First-principles data

With r2SCAN, we obtain for the (11-20) surface of Be2BiI in P3m1 (4.1 Å film) (remark: doubtful: the cells may differ in a second way, such as a distortion that only some of them made, so their differences needn't come from the stated change) a CBM depth below vacuum of 2.89 eV.

Calculations on the (11-20) surface of CuGaS2 in P3m1 (3.8 Å film) with PBE yield an IP of 5.46 eV.

With optB88-vdW, we obtain for a tungsten substitutional on molybdenum (W_Mo) in MoNbSe₄ in P6̄m2 (sublattice concentration 1/4) an average DOS within approximately ±0.4 eV of the Fermi level of 0.402 states/eV per atom.

Calculations on the Y₂Sc₂AlPN₄(010) surface in Imm2 (film thickness 4.5 Å) with PBEsol yield a mean nearest-neighbor separation of 2.109 Å, a separation of the film's two opposite outermost atomic planes of 3.169 Å and a shortest interatomic contact of 1.936 Å.

With PBE, we obtain for ordered Na₀.₅Li₀.₅GeSiN₃ in Cm a hole conductivity effective mass (directional harmonic mean) of 1.625 mₑ, a Hill shear modulus of 93.14 GPa, a polycrystalline Young's modulus (Hill) of 231.0 GPa, a highest zone-center phonon frequency of the computed cell of 988.1 cm⁻¹, an enthalpy of mixing ΔH_mix from the Cm end members NaGeSiN₃ and LiGeSiN₃ of 32.32 meV atom⁻¹ and a VRH Poisson's ratio of 0.240.

With PBEsol, we obtain for a zirconium substitutional on hafnium (Zr_Hf) (site 1 of 2) in Hf₄WC₅ in R3̄m (sublattice concentration 1/12) a cell parameter a of 3.218 Å, a length of lattice vector c of 39.43 Å, an average distance from the dopant site to its 6 nearest neighbors of 2.311 Å and a change in average atomic volume of 0.350 %.

Calculations on the LaTeF(100) surface in P4/nmm (film thickness 6.4 Å) with PBE+D3(BJ) (remark: doubtful: it includes the strain energy of another functional's geometry) yield a specific surface energy of 0.92 J/m^2.

Calculations on a tin substitutional on indium (Sn_In) in InAlS₃ in R32 (sublattice concentration 1/6) with PBEsol (remark: doubtful) yield a total magnetization of the cell of 0.001 Bohr magnetons and a largest local spin magnetic moment μ_spin of 0.000 Bohr magnetons.

With r2SCAN, we obtain for the HfOs₂ Laves phase(101̄0) surface (film thickness 13.5 Å) (remark: doubtful: it includes the strain energy of another functional's geometry) a specific surface energy of 3.04 J/m^2.

Calculations on a silicon substitutional on arsenic (Si_As) (site 1 of 2) in TiP-type ZrAs (sublattice concentration 1/16) with r2SCAN yield an energy of substitution of 0.91 eV.

Calculations on TiPtSi₂ in Pmn2₁ with MACE-MPA-0 (machine-learned potential) yield a minimum optical phonon frequency ω_min at the Γ point (imaginary modes negative) of 64.61 cm⁻¹.

With PBEsol, we obtain for Li₁₅Si₄ in I4̄3d a cell parameter a of 10.59 Å. Experimentally, Li15Si4 (I-43d) has a = 10.685 Å.

Calculations on the Cu₂Al₃(001) surface in Immm (film thickness 13.9 Å) with PBEsol yield a mean nearest-neighbor separation of 2.627 Å, a separation of the film's two opposite outermost atomic planes of 12.44 Å and a shortest interatomic contact of 2.599 Å.

With r2SCAN, we obtain for a molybdenum substitutional on niobium (Mo_Nb) in NbSi₂ in P3₁12 (sublattice concentration 1/9) an energy of substitution of 0.39 eV.

With PBEsol, we obtain for Si substituting for Al (next to 10 Al and 3 Co) in Co2Al5 in P63/mmc (1 in 20) (remark: doubtful: the average over energy may be far from the value at the Fermi level itself, and can even change the other way) an average DOS within approximately ±0.4 eV of the Fermi level of 0.285 states/eV per atom.

With r²SCAN+D3(BJ), we obtain for an antimony substitutional on tellurium (Sb_Te) (next to 1 Hf and 2 Ti) in ordered Hf₀.₅Ti₀.₅SeTe in Pm (sublattice concentration 1/8) an energy of substitution of 1.34 eV.